compound  system  method  remark  thermochemical threshold energy at 0 K [eV]
dissociative attachment of a free electron to SiH2 (gas phase, products SiH⁻ and H)  -  B2GP-PLYP-D3(BJ)//ωB97X-D3(BJ)  not checked against measurements  2.00
gas-phase dissociative electron attachment e⁻ + SiH3(hmds) → SiH2(hmds)⁻ + H  hmds: bis(trimethylsilyl)amido  B2GP-PLYP-D3(BJ)//ωB97X-D3(BJ)  not checked against measurements  2.45
dissociative attachment of a free electron to TiBr4 (gas phase, products TiBr3⁻ and Br)  -  CCSD(T)//ωB97X-D3(BJ)  not checked against measurements; a large triples correction  1.15
the gas-phase dissociative electron attachment e⁻ + W(O)Me → WMe⁻ + O  -  r2SCAN-D4//ωB97X-D3(BJ)  not checked against measurements  6.77